optB88-vdW//rev-vdW-DF2 predicts that the reaction RuO(C2H5)F3* + H* → RuOF3* + C2H6* on Ru(0001) (remark: the same calculation in rev-vdW-DF2 missed its lab check; only an estimate, as no saddle converged) has an activation barrier from the separately adsorbed reactants of 1.13 eV.